First-principles data

DFT (PBE) predicts that V₆GaSn intermetallic (Pm3̄) (spins ferromagnetic) has a density of electronic states g(E) within roughly 0.2 eV on either side of the Fermi level of 1.470 states/eV per atom, a degree of spin polarisation around E_F of -27.77 % and a largest local spin magnetic moment μ_spin of 0.295 μB.